Simulation summary

A surface Ir atom (bonded to 9 Ir, and to Cl of the adsorbate; 1.2 Å below the adsorbate-free surface's top heavy atom; one of 2 alike) beside intact adsorbed NbCl5 on (111) surface of iridium with 25% of its fcc hollows occupied by oxygen in a 2×2 superstructure (coverage 0.98 per nm²) was studied in r²SCAN ΔSCF on r²SCAN+rVV10 geometries (remark: its lab check passed, but had no case like this; partly dissociated, with a bond stretched by over 18%; at best metastable, as a reacted form is lower; a bond of the surface opens), where its Ir 4f7/2 core-level binding energy relative to E$_{F}$ (calibrated against one experimental peak) equals 60.50 eV, its ΔBE(Ir 4f7/2) vs. the substrate peak equals -0.31 eV, its initial-state contribution to the Ir 4f7/2 core-level shift relative to the substrate peak equals -0.36 eV and its Ir 4f7/2 core-level shift from the substrate line (final-state part only) equals 0.05 eV.